Computed values

r²SCAN+rVV10 predicts that polar orthorhombic Pca2₁ Hf0.5Zr0.5O2 with an O vacancy at the 180° domain wall on (010) (cation layers stacked alternately along c, same tetragonal pattern and aligned polar layers across the wall, defect (q = 0) at nonpolar parent site (0.25, 0.25, 0.25), O site of coordination number 4, one defect for every 53 Å² of wall) (remark: not checked against measurements) has a binding energy of the defect to the domain wall, positive for attraction of -0.002 eV and a magnitude of the energy change of the defect from one domain to the other of 0.026 eV.